Calculated properties

formula & system & theory & remark & interatomic distance from the attacked Mg center to the leaving-group O [Å] & distance of the molecule's nitrogen atom from the attacked magnesium atom [Å] & separation between the incoming molecule's N and the transferred H [Å] & distance between the leaving O and the transferred H [Å] \\
\hline
amorphous phase of MgSiO₃ & reaction Mg-O + NH3 → Mg-NH2 + H-O of one molecule with one Mg-O bond, at one 1.88 Å bond picked for a low product, with the attacked Mg bonded to 4 O, and the leaving O to 1 Si and 2 Mg at angles of 118° and 119° to the bond, with the molecule beside it, before it reacts & r²SCAN+rVV10 & a learned potential made the glass; other bonds change too & 1.95 & 2.16 & 1.02 & 4.02 \\